Within a dielectric-dependent hybrid + spin-orbit coupling, the CaHf0.75Sn0.25O3/Sr0.5Ca0.5Zr0.75Ti0.25O3 heterojunction, (001) orientation, at the in-plane lattice constant of NdScO3 (remark: this method failed a lab check: barrier for electrons) is found to have a conduction-band offset (Sr0.5Ca0.5Zr0.75Ti0.25O3 minus CaHf0.75Sn0.25O3) of -1.483 eV.
Within HSE06 + spin-orbit coupling, the AlGaAs (Al content 81.25%)/AlAsP (P content 56.25%) heterojunction, (110) orientation, at the in-plane lattice constant of GaAs is found to have a conduction-band offset (AlAs0.4375P0.5625 minus Al0.8125Ga0.1875As) of -0.276 eV, a valence-band offset (Al0.8125Ga0.1875As minus AlAs0.4375P0.5625) of 0.304 eV, a calculated bandgap of Al0.8125Ga0.1875As of 1.961 eV and a calculated bandgap of AlAs0.4375P0.5625 of 1.989 eV.
Within a dielectric-dependent hybrid + spin-orbit coupling, the KTa0.5Nb0.5O3/LaScO3 heterojunction, (001) orientation, at the in-plane lattice constant of KNb0.75Sb0.25O3 (remark: this method failed a lab check: barrier for electrons) is found to have a conduction-band offset (LaScO3 minus KTa0.5Nb0.5O3) of 2.937 eV.
Within HSE06 + spin-orbit coupling, the GaSb/In0.5625Al0.4375As0.5625Sb0.4375 heterojunction, (001) orientation, at the in-plane lattice constant of GaSb is found to have a conduction-band offset (In0.5625Al0.4375As0.5625Sb0.4375 minus GaSb) of -0.189 eV, a valence-band offset (GaSb minus In0.5625Al0.4375As0.5625Sb0.4375) of 0.496 eV, a calculated bandgap of GaSb of 0.589 eV and a calculated bandgap of In0.5625Al0.4375As0.5625Sb0.4375 of 0.896 eV.
Within a dielectric-dependent hybrid + spin-orbit coupling, the BaTiO3/NaTa0.75Nb0.25O3 heterojunction, (001) orientation, at the in-plane lattice constant of GdScO3 (remark: this method failed a lab check: barrier for electrons) is found to have a conduction-band offset (NaTa0.75Nb0.25O3 minus BaTiO3) of 0.159 eV.
Within HSE06 + spin-orbit coupling, the InAsP (P content 37.5%)/InAlAs (In content 68.75%) heterojunction, (110) orientation, at the in-plane lattice constant of AlP0.3125Sb0.6875 is found to have a conduction-band offset (In0.6875Al0.3125As minus InAs0.625P0.375) of 0.220 eV, a valence-band offset (InAs0.625P0.375 minus In0.6875Al0.3125As) of 0.055 eV, a calculated bandgap of InAs0.625P0.375 of 0.712 eV and a calculated bandgap of In0.6875Al0.3125As of 0.987 eV.
the InPSb (Sb content 12.5%)/GaPSb (Sb content 62.5%) heterojunction, (001) orientation, at the in-plane lattice constant of InP was studied in HSE06 + spin-orbit coupling, where its conduction-band offset (GaP0.375Sb0.625 minus InP0.875Sb0.125) equals 0.507 eV, its valence-band offset (InP0.875Sb0.125 minus GaP0.375Sb0.625) equals -0.453 eV, its calculated bandgap of InP0.875Sb0.125 equals 0.925 eV and its calculated bandgap of GaP0.375Sb0.625 equals 0.979 eV.
the Al0.8125Ga0.1875As0.125Sb0.875/In0.8125Ga0.1875As0.5Sb0.5 heterojunction, (001) orientation, at the in-plane lattice constant of AlSb was studied in HSE06 + spin-orbit coupling, where its conduction-band offset (In0.8125Ga0.1875As0.5Sb0.5 minus Al0.8125Ga0.1875As0.125Sb0.875) equals -1.012 eV, its valence-band offset (Al0.8125Ga0.1875As0.125Sb0.875 minus In0.8125Ga0.1875As0.5Sb0.5) equals -0.184 eV, its calculated bandgap of Al0.8125Ga0.1875As0.125Sb0.875 equals 1.321 eV and its calculated bandgap of In0.8125Ga0.1875As0.5Sb0.5 equals 0.125 eV.
the Ge/AlAs0.5P0.4375Sb0.0625 heterojunction, (110) orientation, at the in-plane lattice constant of GaAs was studied in HSE06 + spin-orbit coupling (remark: this method failed a lab check: barrier for electrons), where its conduction-band offset (AlAs0.5P0.4375Sb0.0625 minus Ge) equals -0.134 eV.
the MgZnO (Mg content 25%)/MgZnO (Mg content 12.5%) heterojunction, (0001) orientation, at the in-plane lattice constant of Mg0.375Zn0.625O was studied in HSE06 + spin-orbit coupling, where its conduction-band offset (Mg0.125Zn0.875O minus Mg0.25Zn0.75O) equals -0.187 eV, its calculated bandgap of Mg0.25Zn0.75O equals 3.037 eV and its calculated bandgap of Mg0.125Zn0.875O equals 2.743 eV.
Within HSE06 + spin-orbit coupling, the Al0.625Ga0.375As0.0625Sb0.9375/AlGaSb (Al content 43.75%) heterojunction, (001) orientation, at the in-plane lattice constant of GaSb is found to have a conduction-band offset (Al0.4375Ga0.5625Sb minus Al0.625Ga0.375As0.0625Sb0.9375) of -0.087 eV, a valence-band offset (Al0.625Ga0.375As0.0625Sb0.9375 minus Al0.4375Ga0.5625Sb) of -0.124 eV, a calculated bandgap of Al0.625Ga0.375As0.0625Sb0.9375 of 1.330 eV and a calculated bandgap of Al0.4375Ga0.5625Sb of 1.120 eV.
the YGa0.75Sc0.25O3/LaAl0.75Ga0.25O3 heterojunction, (001) orientation, at the in-plane lattice constant of YGa0.75Sc0.25O3 was studied in a dielectric-dependent hybrid + spin-orbit coupling (remark: this method failed a lab check: barrier for electrons), where its conduction-band offset (LaAl0.75Ga0.25O3 minus YGa0.75Sc0.25O3) equals -0.656 eV.
the HgZnS (Hg content 56.25%)/ZnSSe (Se content 93.75%) heterojunction, (001) orientation, at the in-plane lattice constant of ZnSe was studied in HSE06 + spin-orbit coupling, where its conduction-band offset (ZnS0.0625Se0.9375 minus Hg0.5625Zn0.4375S) equals 1.148 eV, its valence-band offset (Hg0.5625Zn0.4375S minus ZnS0.0625Se0.9375) equals -0.204 eV, its calculated bandgap of Hg0.5625Zn0.4375S equals 1.400 eV and its calculated bandgap of ZnS0.0625Se0.9375 equals 2.345 eV.
Within HSE06 + spin-orbit coupling, the AlGaSb (Al content 93.75%)/In0.5625Ga0.4375P0.5Sb0.5 heterojunction, (110) orientation, at the in-plane lattice constant of InAs is found to have a conduction-band offset (In0.5625Ga0.4375P0.5Sb0.5 minus Al0.9375Ga0.0625Sb) of -0.775 eV, a valence-band offset (Al0.9375Ga0.0625Sb minus In0.5625Ga0.4375P0.5Sb0.5) of 0.018 eV, a calculated bandgap of Al0.9375Ga0.0625Sb of 1.345 eV and a calculated bandgap of In0.5625Ga0.4375P0.5Sb0.5 of 0.588 eV.
the Sr0.5Ca0.5ZrO3/SrSnO3 heterojunction, (001) orientation, at the in-plane lattice constant of Sr0.5Ca0.5ZrO3 was studied in a dielectric-dependent hybrid + spin-orbit coupling (remark: this method failed a lab check: barrier for electrons), where its conduction-band offset (SrSnO3 minus Sr0.5Ca0.5ZrO3) equals -1.883 eV.
Within HSE06 + spin-orbit coupling, GaSb/Al0.3125Ga0.6875Sb on InAs(001) is found to have a conduction-band offset (Al0.3125Ga0.6875Sb minus GaSb) of 0.249 eV, a valence-band offset (GaSb minus Al0.3125Ga0.6875Sb) of 0.136 eV, a calculated bandgap of GaSb of 0.610 eV and a calculated bandgap of Al0.3125Ga0.6875Sb of 0.996 eV.
Within HSE06 + spin-orbit coupling, the AlGaP (Al content 6.25%)/AlAsP (P content 87.5%) heterojunction, (001) orientation, at the in-plane lattice constant of AlAs0.125P0.875 is found to have a conduction-band offset (AlAs0.125P0.875 minus Al0.0625Ga0.9375P) of -0.439 eV, a valence-band offset (Al0.0625Ga0.9375P minus AlAs0.125P0.875) of 0.516 eV, a calculated bandgap of Al0.0625Ga0.9375P of 2.091 eV and a calculated bandgap of AlAs0.125P0.875 of 2.169 eV.
Within HSE06 + spin-orbit coupling, AlAs/Al0.1875Ga0.8125As on GaAs(110) is found to have a conduction-band offset (Al0.1875Ga0.8125As minus AlAs) of 0.036 eV, a valence-band offset (AlAs minus Al0.1875Ga0.8125As) of -0.470 eV, a calculated bandgap of AlAs of 1.969 eV and a calculated bandgap of Al0.1875Ga0.8125As of 1.534 eV.
Within a dielectric-dependent hybrid + spin-orbit coupling, the CaTiO3/LaGaO3 heterojunction, (001) orientation, at the in-plane lattice constant of LaAlO3 (remark: this method failed a lab check: barrier for electrons) is found to have a conduction-band offset (LaGaO3 minus CaTiO3) of 1.440 eV.
Within HSE06 + spin-orbit coupling, the CdMgSe (Cd content 81.25%)/CdSTe (Te content 37.5%) heterojunction, (001) orientation, at the in-plane lattice constant of GaSb is found to have a conduction-band offset (CdS0.625Te0.375 minus Cd0.8125Mg0.1875Se) of 0.013 eV, a valence-band offset (Cd0.8125Mg0.1875Se minus CdS0.625Te0.375) of -0.440 eV, a calculated bandgap of Cd0.8125Mg0.1875Se of 1.724 eV and a calculated bandgap of CdS0.625Te0.375 of 1.297 eV.
the ZnSe/HgMgS (Hg content 18.75%) heterojunction, (001) orientation, at the in-plane lattice constant of ZnSe was studied in HSE06 + spin-orbit coupling, where its conduction-band offset (Hg0.1875Mg0.8125S minus ZnSe) equals -0.230 eV, its valence-band offset (ZnSe minus Hg0.1875Mg0.8125S) equals 1.100 eV, its calculated bandgap of ZnSe equals 2.323 eV and its calculated bandgap of Hg0.1875Mg0.8125S equals 3.194 eV.
the MgZnO (Mg content 37.5%)/ZnO heterojunction, (0001) orientation, at the in-plane lattice constant of GaN was studied in HSE06 + spin-orbit coupling, where its conduction-band offset (ZnO minus Mg0.375Zn0.625O) equals -0.508 eV, its calculated bandgap of Mg0.375Zn0.625O equals 3.332 eV and its calculated bandgap of ZnO equals 2.459 eV.
the InAs/Hg0.3125Cd0.6875S0.375Se0.625 heterojunction, (110) orientation, at the in-plane lattice constant of InAs was studied in HSE06 + spin-orbit coupling (remark: this method failed a lab check: barrier for electrons), where its conduction-band offset (Hg0.3125Cd0.6875S0.375Se0.625 minus InAs) equals -0.049 eV.
Within a dielectric-dependent hybrid + spin-orbit coupling, the La0.5Bi0.5AlO3/LaAl0.75Sc0.25O3 heterojunction, (001) orientation, at the in-plane lattice constant of NdGaO3 (remark: this method failed a lab check: barrier for electrons) is found to have a conduction-band offset (LaAl0.75Sc0.25O3 minus La0.5Bi0.5AlO3) of 1.207 eV.